compound & space group & system & method & remark & result \\
\hline
Co(CH$_2$CHCH$_2$)(CO)$_3$ + SiH$_2$I$_2$ → CoI(CO)$_3$ + SiH$_2$ICH$_2$CHCH$_2$ (gas-phase ligand exchange) & - & - & ωB97M-V//ωB97X-D3(BJ) & - & Eckart tunnelling factor for the highest-energy transition state of the triplet pathway at 100 °C 1; Eckart tunnelling factor for the highest-energy transition state of the triplet pathway at 200 °C 1; Eckart tunnelling factor for the highest-energy transition state of the triplet pathway at 300 °C 1; Eckart tunnelling factor for the highest-energy transition state of the triplet pathway at 400 °C 1 \\
H-terminated Si$_{0.5}$Ge$_{0.5}$(100)-(2×1) (one H per dimer atom) & - & Cl atom (in Cl3Si; bonded to Si; one of 3 alike) of the adsorbed product of the step Si-H* + SiCl4 → Si-SiCl3* + HCl, 0.82 nm⁻² coverage & r2SCAN ΔSCF on r2SCAN+rVV10 geometries & its lab check passed, but had no case like this; one random arrangement of the alloy; the product may have lower forms & Cl 2p3/2 core ionization energy (relative to the vacuum level of the surface with no adsorbate, calibrated using one experimental peak) 204.41 eV \\
adsorbate-free Ru(0001) & - & intact adsorbed Hf(NEt2)4, 0.63 nm⁻² coverage & r2SCAN on r2SCAN+rVV10 geometries & - & post-adsorption work function φ 3.26 eV \\
FeAl & Pm-3m & in tension along [110], other stresses relaxed & DFT-r2SCAN & a lower, probably false magnetic state was set aside; run without spin, though a magnetic state lies lower at the highest stress; past the first instability in r2SCAN & true tensile stress at 22.5% strain 40.6 GPa; true tensile stress at 25% strain 41.4 GPa; true tensile stress at 27.5% strain 41.6 GPa; true tensile stress at 30% strain 41.3 GPa; true tensile stress at 32.5% strain 40.5 GPa \\
clean TiN(100) surface & - & I atom (bonded to Ti of the surface) of reacted HI (split into I (on Ti) and H (on Ti)), 0.86 nm⁻² coverage & r2SCAN+rVV10 & other products may be lower & adsorbate–substrate bond distance d(I–Ti) 2.77 Å; z − z(top heavy atom of the adsorbate-free surface) 2.8 Å \\
clean β-Ga$_2$O$_3$(010) surface & - & C atom (in C4F5; bonded to 2 F and C, and to Ga of the surface) of reacted hexafluorobutadiene (split into F (on Ga) and C4F5 (on Ga and O)), 0.73 nm⁻² coverage & HSE06 ΔSCF on r2SCAN+rVV10 geometries & its lab check passed, but had no case like this; the surface is metastable, as it has a lower form; other products may be lower & C 1s core ionization energy (relative to the vacuum level of the surface with no adsorbate, calibrated using one experimental peak) 294.00 eV \\
gaseous Fe(iPr-amd)2 & - & name: bis(N,N'-diisopropylacetamidinato)iron & G0W0@ωB97X-D3(BJ)//ωB97X-D3(BJ) & not checked against measurements & BE of occupied level 37 (levels counted from the highest, degeneracies grouped) 15.1 eV; BE of occupied level 38 (levels counted from the highest, degeneracies grouped) 15.8 eV; BE of occupied level 39 (levels counted from the highest, degeneracies grouped) 16.4 eV; BE of occupied level 40 (levels counted from the highest, degeneracies grouped) 17.1 eV; BE of occupied level 41 (levels counted from the highest, degeneracies grouped) 18.5 eV; BE of occupied level 42 (levels counted from the highest, degeneracies grouped) 19.8 eV \\
HfSiO4 & I41/amd & La on Hf's site next to interstitial H, charge +1, spin 1/2, about C1 symmetry, nucleus: O with 1 Si at 1.65 Å and 1 Hf at 2.08 Å, with the most spin & r2SCAN on HSE06 geometries & the defect's images may have set the spin's place; in a test radical the isotropic part was over 25% off the all-electron value & ¹⁷O A$_{iso}$ -81.3 MHz; ¹⁷O anisotropic hfi parameter (A∥ − a)/2 -80.8 MHz \\
gas-phase protonolysis TS for WCl$_5$ + PH$_3$ → W(PH$_2$)Cl$_4$ + HCl & - & doublet-state reaction & ωB97X-D3(BJ) & - & length of the forming H–Cl bond 1.46 Å; Mayer bond order of the incipient H···Cl bond 0.58 \\
α-Al$_2$O$_3$ & #167 & N$_\text{O}$–Cu$_\text{i}$ complex, charge state +1, total spin 1/2, approximate point group C1 & DFT-HSE06 & - & total aluminum spin population 0.01 electrons; total copper spin population 0.63 electrons; total nitrogen spin population 0.16 electrons; total oxygen spin population 0.20 electrons \\
bilayer of α-In$_2$Se$_3$-type In$_2$S$_3$ (fourfold side down) on α-In$_2$Se$_3$-type In$_2$S$_3$ (fourfold side up) sliding from AcBbA BcCaB to AcBbA CaAbC stacking & - & ε$_{biaxial}$ = +2%, registry given bottom first, anions in caps & rev-vdW-DF2 & not checked against measurements & 2D elastic stiffness constant C$_{11}$ of the monolayer 67.1 N/m; 2D elastic stiffness constant C$_{12}$ of the monolayer 26.1 N/m \\
low-density a-SiO$_2$ & - & one NO molecule, single-cell bottleneck, center-to-nearest-atom distance 3.44 Å in the pristine glass, closest gas–glass approach 3.07 Å between O and O & rev-vdW-DF2 on r2SCAN+rVV10 geometries & not checked against measurements; the glass is a bond-switching model; the search can miss sites where the gas takes an electron or reacts; what the saddle joins is unconfirmed; the top is approximate, as no saddle converged & bottleneck energy of the easiest permeation path through the glass, relative to the permeant in vacuum -0.16 eV; diffusion activation energy E$_D$ (maximum along the most favourable pathway through the glass, measured from the most stable site) 0.15 eV \\
anatase TiO$_2$ & - & Y$_\text{Ti}$–H$_\text{i}$ complex, defect charge 0, near-Cs geometry, strictly C1 & RPBE at r2SCAN's lattice & - & length of the defect's H-O bond 0.977 Å; d(H···O) from the defect H to the closest acceptor it faces 2.107 Å \\
BAs (space group F-43m) doped with 5.7×10²⁰ cm⁻³ Ge occupying 1.56% of the As sublattice & - & neutral dopants in a periodic supercell, undoped r2SCAN lattice parameters, without SOC & HSE06 on r2SCAN geometries & not checked against measurements & doping-induced valence band edge shift (aligned at the host cores) 0.114 eV; spectral weight retained by the valence band edge 96 %; germanium character of the valence band edge 2.9 %; shift of the conduction band minimum on doping, referenced to the host atomic cores 0.038 eV; band-unfolding weight of the CBM state 99 %; Ge-projected weight of the conduction-band edge 0.5 % \\
M-phase (P21/c) HfO$_2$ (001) film with 6 layers of metal ions and vacuum on both sides & - & bare 2×1 supercell of 53 Å² with 2 Lu substituting for Hf and 1 O vacancy, dopants in cation layer 2 from the surface & one-shot HSE06 on r2SCAN+rVV10 orbitals and geometries & not checked against measurements; includes a move of the O vacancy to the surface & ΔE$_{sol}$ for host + bixbyite Lu$_2$O$_3$ → Lu-doped host + monoclinic HfO$_2$ 0.287 eV per Lu \\
clean amorphous InGaZnO$_4$ surface & - & band of the Al-O stretch of O bonded to Al, Ga and Zn (mixed with the Ga-O stretch of O bonded to Al, Ga and Zn; skeletal bend at Zn bonded to five O; one mode per cell) at the reacting site before the step AlMe2* → AlMe* + Me* (earlier: AlMe3 monomer dissociates at its bond to Me), 1.2 nm² surface cell & DFT-PBEsol & such values missed their lab check in r2SCAN+rVV10; one small patch, and a learned potential made the glass & band position (harmonic approximation) 850 cm^-1 \\